DFT results

In experiments on MnSe2 (Pa-3), the formation enthalpy is -40 kcal/mol. According to LAK, 1T-manganese diselenide (remark: doubtful: it includes the strain energy of another functional's geometry) has a ΔH_f of -0.56 eV atom⁻¹.
At the PET-OMAD-S (machine-learned potential) level, Ti6Nb2Pd3Pt (#107) (remark: doubtful: the cell and its end members may not have kept one structure) shows an excess enthalpy over a mechanical mixture of P4/mmm Ti3NbPd2 and P4/mmm Ti3NbPt2 of -5.296 meV per atom.
According to PET-MAD-S 1.6+D3(BJ) (machine-learned potential), CaAlBiO (#186) (remark: without LO-TO splitting) has a highest optical phonon frequency at Γ of 753 cm⁻¹.
At the PET-OMat-S (machine-learned potential) level, BaNi2Cd (R-3m) (on the lattice of BaRh2Cd) (remark: without LO-TO splitting) shows a highest optical phonon frequency at Γ of 161 cm⁻¹.
In experiments on unstrained SiO2 (phase not stated), the electronic permittivity is 2.3 (from n squared). In experiments on unstrained SiO2 (quartz, P3121), the refractive index is 1.553 (at 589.3 nm, 293 K). According to r2SCAN+D4, silica (SiO2) (#14) (biaxial ε_∥ = +0.75%, (100) plane) has a mean electronic dielectric constant ε_∞ of 2.163 and a long-wavelength index of refraction (isotropic average) of 1.471.
According to PET-MAD-S 1.6 (machine-learned potential), NaK2Br3 (#139) has a B_0 of 17 GPa.
According to DFT (PBEsol), SbSO (#139) (-2% axial strain in the [110] direction) (remark: without LO-TO splitting) has a highest optical phonon frequency at Γ of 508 cm⁻¹.
According to HSE12s+SOC, In3AlO6 (R3) has a calculated smallest direct gap of 4.040 eV.
According to r2SCAN meta-GGA, Pb6CdTe7 (#139) has an electron band mass of 0.19 m₀.
According to DFT (PBEsol), Au2Ni3Sn2 (R-3m) has a density of states N(E) averaged over approximately E_F ± 0.2 eV of 0.462 states/eV per atom, a G_H of 38.03 GPa, a Young's modulus E in the Hill approximation of 105.2 GPa, an elastic stiffness coefficient c11 of 224.4 GPa, an elastic stiffness coefficient c12 of 152.4 GPa and an elastic stiffness coefficient c13 of 97.54 GPa.
According to optPBE-vdW, CsCuSe (Cmcm) (remark: without LO-TO splitting) has a highest optical phonon frequency at Γ of 310 cm⁻¹.
At the DFT (PBEsol) level, La2YFe3Si6 (#12) shows an isotropic aggregate V_P of 6.044 km/s, a v_t (polycrystal) of 3.218 km/s and a Debye temperature from elastic constants of 415.5 K.